Simulation summary

With DFT-r2SCAN, we obtain for Na as an interstitial at the interface of Si0.75Ge0.25 on Si(110) (1.19×10¹⁴ per cm²) (remark: the alloy is an ordered stand-in) an energy of segregation from the silicon interior to the interface of -0.15 eV, an interface segregation energy with respect to a bulk-like site in Si0.75Ge0.25 of 0.01 eV and a dopant energy difference (Si0.75Ge0.25 interior minus Si interior) of -0.16 eV.
With DFT-HSE06, we obtain for Fe_Ga or Fe_In at the In0.5Ga0.5As/InP(001) interface (1.43×10¹⁴ per cm²) an interface segregation energy with respect to a bulk-like site in InP of -0.03 eV, an interface segregation energy with respect to a bulk-like site in In0.5Ga0.5As of -0.07 eV, an energy of partitioning from InP into In0.5Ga0.5As of 0.03 eV and a change in the band discontinuities ΔE_v and ΔE_c (In0.5Ga0.5As minus InP) of -0.01 eV.
Calculations on P substituting for As at the AlAs/GaAs(001) heterointerface (0.78×10¹⁴ per cm²) with DFT-r2SCAN yield an interface segregation energy with respect to a bulk-like site in GaAs of -0.11 eV, an interface segregation energy with respect to a bulk-like site in AlAs of 0.00 eV and a change in the band discontinuities ΔE_v and ΔE_c (AlAs minus GaAs) of 0.00 eV.
Calculations on interfacial H interstitial in the abrupt model of SiO2 on Si(111) (0.65×10¹⁴ per cm²) with DFT-r2SCAN (remark: another sort of site lies lower; an idealized interface; this method failed its lab check) yield an energy of segregation from the silicon interior to the interface of -0.30 eV and a dopant-induced potential step at the SiO2/Si interface (positive when SiO2 bands rise relative to Si) of 0.00 eV.
With DFT-r2SCAN, we obtain for C54-TiSi2(010)/Si(001) interface with Se substituted for Si (1.35×10¹⁴ per cm²) (remark: the contact is strongly strained; an idealized interface; this method failed its lab check) an energy of segregation from the silicon interior to the interface of -2.20 eV, an impurity segregation energy at the interface with respect to bulk TiSi2 (C54) of -0.66 eV and a dopant partitioning energy, C54-TiSi2 relative to Si of -1.54 eV.
Calculations on copper in an interstitial site at the Si(110)/C49-TiSi2(021) interface (1.19×10¹⁴ per cm²) with DFT-r2SCAN (remark: another sort of site lies lower; the contact is strongly strained; an idealized interface; this method failed its lab check) yield an energy of segregation from the silicon interior to the interface of -1.94 eV, an E_seg (bulk C49-TiSi2 → interface) of -1.46 eV and an E_bulk(impurity in C49-TiSi2) − E_bulk(impurity in Si) of -0.47 eV.
Calculations on H_i at the TiN(001)/In0.5Ga0.5As(001) interface (1.44×10¹⁴ per cm²) with DFT-HSE06 (remark: the contact is strongly strained; an idealized interface; the same calculation in r2SCAN failed its lab check on Si and Ge) yield an interface segregation energy with respect to a bulk-like site in In0.5Ga0.5As of -1.77 eV, an interface segregation energy with respect to a bulk-like site in TiN of -2.45 eV and an energy of partitioning from In0.5Ga0.5As into TiN of 0.68 eV.
With DFT-HSE06, we obtain for Pt substituting for Er at the Er3Si5(0001)/Si(111) interface (1.3×10¹⁴ per cm²) (remark: another sort of site lies lower; an idealized interface; the same calculation in r2SCAN failed its lab check) an interface segregation energy with respect to a bulk-like site in Er3Si5 of 0.16 eV.